DFT results

* B1 KCl: BEEF-vdW zone-centre transverse optical phonon frequency 130 cm⁻¹ [measured: zone-centre TO phonon 142 cm⁻¹ (infrared reflectivity oscillator fit)]
* tetragonal BiOCl (P4/nmm): PBE0 (remark: the highest polar mode's) zone-centre transverse optical phonon frequency 508 cm⁻¹